According to PBE0-D3(BJ)//ωB97X-D3(BJ), the reaction MoO(OH)(g) + e⁻ → Mo(OH)⁺(g) + O(g) + 2e⁻ (remark: not checked against measurements) has a thermochemical threshold energy at 0 K of 13.97 eV.
At the DD-PBE0 on HSE06 geometries level, a substitutional In impurity next to a substitutional Sn impurity in diamond cubic silicon (Fd3̄m, #227) (charge 0, spin 1/2, about C3v symmetry, nucleus: Si with 4 Si at 2.34 to 2.36 Å, 7.87 Å from the atom with the most spin, mean of 3 alike) (remark: the isotropic part lacks core polarization) shows an isotropic ²⁹Si hyperfine coupling a of -4.75 MHz and an axial ²⁹Si hyperfine coupling b (A∥ = a + 2b) of -1.86 MHz.
At the rev-vdW-DF2 level, SiHCH₂CHCH₂* → SiCH₂CHCH₂* + H* on Co/Si-terminated CoSi(100) (remark: not checked against measurements) shows a reaction energy (each species adsorbed separately) of 0.24 eV.
At the rev-vdW-DF2//r²SCAN+rVV10 level, the reaction H(g) + Cl* → HCl(g) (abstraction by a radical) at a surface Ge atom next to Ge on Cl/Si(001)-(2×1) (2.36 nm² cell) (remark: not checked against measurements) shows an adsorption energy before reaction (negative if bound) of -0.07 eV, a reaction energy (from the separated reactants to the separated products) of -1.05 eV, a reaction energy (from the separated reactants to the adsorbed products, before desorption) of -1.34 eV and a desorption energy of the gaseous product of 0.28 eV.
According to r²SCAN, the O-site N dopant in a-Ga₂O₃ (at an O site originally bonded to Ga at 1.83 Å, Ga at 1.90 Å, Ga at 1.93 Å, Fermi level at the conduction band minimum, against ½N2 and ½O2) (remark: a learned potential made the glass; not checked against measurements, and a related check on crystals missed; a single hole may be bound too weakly; one site in one model) has a formation energy (charge 0) of 4.48 eV.
At the PBEsol on r²SCAN+rVV10 geometries level, a free-standing (111) slab of monoclinic (P21/c) HfO₂ with 6 cation layers (bare) (remark: not checked against measurements) shows a surface energy (mean of both faces) of 1.40 J/m², an energy relative to the bulk monoclinic (P21/c) phase of 354.4 meV per cation and a magnitude of the difference between its faces' vacuum levels of 0.00 eV.
At the r²SCAN+rVV10//rev-vdW-DF2 level, the reaction AlH(CH3)2* → AlH(CH3)* + CH3* on Al/Ni-terminated NiAl(110) precovered with 12.8 Al per nm² (0.94 nm² cell) (remark: the same calculation in rev-vdW-DF2 missed its lab check on clean surfaces' barriers; the surface itself rearranges) shows an activation barrier from the adsorbed reactant of 0.31 eV, an energy of the transition state relative to the gas-phase reactant of -1.17 eV and an energy of the transition state less that on the clean surface, both relative to the gas of 0.61 eV.
According to B3LYP-D4/C-PCM, the aqueous species SiH₂F–SiH₃ (before any attack on the bond shown by the dash) has a Si-Si distance (bond to the leaving group) of 2.348 Å.
According to B2GP-PLYP-D3(BJ)//ωB97X-D3(BJ), the gas-phase dissociative electron attachment e⁻ + GaH2(NHtBu) → GaH2⁻ + NHtBu (remark: not checked against measurements) has a thermochemical threshold energy at 0 K of 2.72 eV.
At the scalar-relativistic PBE0 level, a pair of neutral Sc and Rb atoms in vacuum (lowest electronic state found, spin-unrestricted) (remark: unlike r2SCAN's) shows a net number of unpaired spins (0.9 Å apart) of 2, a net number of unpaired spins (1.1 Å apart) of 4 and a net number of unpaired spins (1.2 Å apart) of 2.
According to harmonic transition-state theory on rev-vdW-DF2, the reaction H2* + Cl* → HCl* + H* on Mo/Si-terminated tetragonal MoSi2(110) (remark: this method missed its lab check on barriers) has a log10 of the forward rate constant in s⁻¹ (200 °C, per site at unit coverages) of -1.4, a log10 of the forward rate constant in s⁻¹ (300 °C, per site at unit coverages) of 1.0, a log10 of the forward rate constant in s⁻¹ (400 °C, per site at unit coverages) of 2.6 and a log10 of the backward rate constant in s⁻¹ (300 °C, per site at unit coverages) of 11.6.
At the rev-vdW-DF2//r²SCAN+rVV10 level, the reaction CF3COOH → O2CCF3* + H* on OH-terminated amorphous Al₂O₃ (7.2 OH nm⁻²) (1.11 nm² cell) (remark: not checked against measurements; one patch of a glass that a learned potential made; other bonds change too; the product is barely a minimum; the slab has a lower form) shows a reaction energy (from the separated reactants to the adsorbed products) of -1.19 eV.
At the r²SCAN on HSE06 geometries level, Fe on the Si site in β-silicon nitride (charge -1, spin 5/2, about Cs symmetry, nucleus: Fe with 4 N at 1.89 to 1.90 Å, part of the defect and with the most spin) shows a net spin on the atom (in its Voronoi cell) of 3.964 electrons.
According to optB88-vdW//r²SCAN+rVV10, the reaction HfCp(NMe2)3 → Hf(C5H5)(NMe2)2* + NMe2* (HfCp(NMe2)3 = (cyclopentadienyl)tris(dimethylamido)hafnium) at a full inhibitor layer of hexafluoroacetylacetone (enol) (bound by Hhfac → C5HO2F6* + ½ H2; 2.5 per nm²) on clean Ru(0001) surface (1.57 nm² cell) (remark: not checked against measurements; from a constrained structure, not a true saddle; the inhibitors move aside, over an unknown barrier) has a transition-state energy (relative to the separated reactants) of 1.75 eV, an activation barrier (from the adsorbed state) of 2.80 eV and a shift of the transition-state energy by the inhibitor (inhibited less uninhibited surface, each at its best site) of 3.46 eV.
At the r²SCAN level, F on O's site in amorphous In-Ga-Zn oxide (In:Ga:Zn = 3:1:2) (at an O site originally bonded to In at 2.09 Å, In at 2.10 Å, In at 2.15 Å, Fermi level at the conduction band minimum, against ½F2 and ½O2) (remark: a learned potential made the glass; not checked against measurements; one site in one model) shows a formation energy (charge +1) of -1.22 eV.
At the PBEsol level, a perovskite SrTiO₃/BaZrO₃ (001) superlattice (3 and 1 cation planes in turn, stress-free, space group Pc) (remark: not checked against measurements) shows a lowest zone-center optical phonon (40-atom cell, no LO-TO splitting) of 52 cm-1 and a highest zone-center optical phonon (40-atom cell, no LO-TO splitting) of 821 cm-1.
According to r²SCAN+rVV10, the reaction Si-N + NH3 → Si-NH2 + H-N of one molecule with one Si-N bond in hydrogenated amorphous silicon nitride (SiN:H) with 20% H (modelled as Si44N62H26) (at the bond with the lowest transition state found) (remark: barely checked against measurements; the glass is a bond-switching model; probably about 0.2 eV too low, to judge by coupled cluster on molecules) has an activation barrier (from the molecule's lowest state beside the bond) of 0.67 eV.
According to r²SCAN+rVV10, a polar Pca2_1 Hf₀.₅Zr₀.₅O₂(001) slab between the (110) faces of two molybdenum electrodes shorted together (8 cation planes thick, ordered alloy, bcc Mo strained to fit the film, abrupt single-domain model, polarization counted from cubic fluorite, with 1/2 O added and 1/2 H added for each outermost cation at its top interface, polarized toward the top interface) (remark: not checked against measurements) has an out-of-plane zero-field polarization of the structure in the film's middle (counted from cubic fluorite) of 53.8 μC/cm², an electric displacement field in the film's middle of 53.5 μC/cm², an out-of-plane strain in the film's middle (relative to the bulk at the same in-plane lattice) of 0.0 % and a mean out-of-plane polar cation-anion offset in the bulk of 0.29 Å.
At the ωB97M-V//ωB97X-D3(BJ) level, gaseous W(NH3) (name: amminetungsten) shows a ground-state spin multiplicity of 5.
According to HSE06-D3(BJ)//r²SCAN+rVV10 with a ωB97M-V cluster correction, the reaction O-H* + NbCl5 → O-NbCl4* + HCl (first ligand exchange) on α-cristobalite SiO2(101) with 4.9 single silanols per nm² (1.63 nm² cell) (remark: not checked against measurements) has an adsorption energy before reaction (negative if bound) of -1.18 eV, a reaction energy (from the separated reactants to the separated products) of -0.76 eV, a reaction energy (from the separated reactants to the adsorbed products, before desorption) of -1.10 eV and a desorption energy of the gaseous product of 0.33 eV.
According to HISS, an interface-adjacent O vacancy for o-Hf₀.₅Zr₀.₅O₂(100) on a-SiO₂ (1.8 Å into the amorphous SiO2 from interface 1, total charge 0, reaction: Si-Si + a free H atom → Si• + H-Si, or a bridge of H) (remark: one path at one site in one model; an end point may not be fully relaxed; may include a change elsewhere in the stack; not checked against measurements) has a forward barrier of 0.06 eV.
At the CCSD(T)//ωB97X-D3(BJ) level, gaseous Me2SO (name: dimethyl sulfoxide) shows a vertical ionization energy of 9.12 eV and an adiabatic ionization energy of 8.83 eV.
At the rev-vdW-DF2 level, CO adsorbed on the Pt(111) surface (remark: this method missed its lab check) shows an adsorption energy (negative if bound) of -1.92 eV and a formation energy (against CH4(g), H2O(g) and H2(g)) of 0.83 eV.
At the scalar-relativistic LDA level, an isolated pair of neutral N and Cd atoms (lowest electronic state found, head-on collision, by centre-of-mass energy) (remark: not checked against measurements) shows a distance of closest approach (at 1000 eV) of 0.4395 Å and a distance of closest approach (at 3000 eV) of 0.283 Å.
According to r²SCAN-D4/SMD//B3LYP-D4, the aqueous cleavage of the Ge-Si bond of GeH-Si at a corner of a ten-atom cage cut from silicon and capped with H, as on a (111) face, with Si elsewhere (a cluster model of SiGe) by OH⁻ (3 further explicit waters, etchant at 1 mol/L, direct path with no adduct) (remark: this method missed its lab check; ωB97M-V's barriers for Ge and SiGe are far above those from measured etch rates) has a Gibbs energy barrier at 25 °C (largest rise from the reactants or any minimum reached first) of 126.4 kJ/mol and a log10 of the Eyring rate per bond in s⁻¹ (25 °C, 1 mol/L of etchant) of -9.4.
At the RPBE on rescaled rev-vdW-DF2 geometries level, In in place of one Al atom 1.1 Å below the Al-terminated Al3Ta(110) surface (remark: the same calculation in rev-vdW-DF2 missed its lab check on pure metals) shows a substitution energy (In taken from gaseous InH3 minus 3/2 H2, Al returned to solid Al) of -0.85 eV and a segregation energy (from the like site 4.0 Å deep, negative if this site is favored) of -0.49 eV.
According to ωB97X-D3(BJ), gaseous SiF2I (name: difluoroiodosilyl radical) has a harmonic wavenumber (mode 1 of 6 in ascending order) of 164 cm-1, a harmonic wavenumber (mode 2 of 6 in ascending order) of 196 cm-1, a harmonic wavenumber (mode 3 of 6 in ascending order) of 331 cm-1, a harmonic wavenumber (mode 4 of 6 in ascending order) of 408 cm-1, a harmonic wavenumber (mode 5 of 6 in ascending order) of 864 cm-1 and a harmonic wavenumber (mode 6 of 6 in ascending order) of 933 cm-1.
According to r²SCAN+rVV10, hydroxylated bixbyite In₂O₃(111) (3.4 bridging OH/nm²) after adsorption of 1.1 HCl/nm² (1.78 nm² cell) (remark: a rebuilt layer, which a real surface needn't reach) has a mean Bader charge (added Cl bonded to 1 In) of -0.70 e and a mean Cl-In bond length (added Cl bonded to 1 In) of 2.528 Å.
According to ωB97M-V/C-PCM//B3LYP-D4, HF₂⁻ attack on a GeCl₂(OH)-OGeH₃ cluster representing GeO₂ with Ge–O bond rupture in aqueous medium (3 further explicit waters, etchant at 1 mol/L, a second alternative to the lowest path found, associative path) (remark: this method missed its lab check) has a Gibbs energy barrier at 25 °C (largest rise from the reactants or any minimum reached first) of 31.0 kJ/mol.
According to scalar-relativistic MP2, an isolated pair of neutral O and Ir atoms (lowest electronic state found, relative to the separate atoms) (remark: not checked against measurements; lacks spin-orbit coupling, which matters here) has an interaction energy (0.8 Å apart) of 150.3 eV, an interaction energy (0.9 Å apart) of 84.00 eV, an interaction energy (1 Å apart) of 46.11 eV, an interaction energy (1.1 Å apart) of 23.57 eV, an interaction energy (1.2 Å apart) of 9.996 eV and an interaction energy (1.3 Å apart) of 2.013 eV.
According to harmonic transition-state theory on r²SCAN+rVV10//rev-vdW-DF2, the step in which adsorbed TiBr₄ and adsorbed SiI₃ react to give adsorbed TiBr₃ and adsorbed SiBrI₃ on Si-terminated C54-TiSi₂(111) (remark: the same calculation in rev-vdW-DF2 missed its lab check on barriers; further bonds break past the saddle) has a log10 of the forward rate constant in s⁻¹ (200 °C, per site at unit coverages) of 4.0, a log10 of the forward rate constant in s⁻¹ (300 °C, per site at unit coverages) of 5.7, a log10 of the forward rate constant in s⁻¹ (400 °C, per site at unit coverages) of 6.9 and a log10 of the backward rate constant in s⁻¹ (300 °C, per site at unit coverages) of 13.1.
At the PBE0-D3(BJ) level, the gas-phase reaction Bi(NH2)3 → Bi(NH2)2 + NH2 shows a Bi-N distance to the leaving ligand in the reactant of 2.132 Å, a total Wiberg-Mayer bond order to the leaving ligand of 0.87, a relaxed force constant of the bond that breaks of 219 N/m, a Bader charge on the leaving ligand in the reactant of -0.48 e and an electronic dissociation energy to unrelaxed fragments of 267 kJ/mol.